YLu3Sb2Se2 in Cm
functional: SevenNet-0 (machine-learned potential)
incompressibility: 77 GPa

Zn4IrCu in I4/mmm, No. 139
functional: PET-OMat-S (machine-learned potential)
incompressibility: 99 GPa

CaAl2ZrO6 in R3, No. 146
functional: PBEsol
incompressibility: 166 GPa

Sr2IrH5 in I4mm, No. 107
functional: SOGGA
incompressibility: 47 GPa

Ta4CuPtAl4 in Amm2, No. 38
functional: HSE06
incompressibility: 174 GPa

ordered ScAl0.5In0.5 in Fm-3m, No. 225
functional: AM05
incompressibility: 77 GPa

Mg4Cd2Te5Se in P1
functional: SevenNet-0 (machine-learned potential)
incompressibility: 36 GPa

Ta2W2CN3 in P3m1, No. 156
functional: PBEsol
incompressibility: 379 GPa

TiTaAlN in P-6m2, No. 187
functional: PBEsol
incompressibility: 190 GPa

LaTi3 in P-6m2, No. 187
functional: SevenNet-l3i5 (machine-learned potential)
incompressibility: 87 GPa

Mg2AlBiO6 in R3
functional: PBEsol
incompressibility: 162 GPa

Ga2Al4N5As in Cm, No. 8
functional: PBEsol
incompressibility: 155 GPa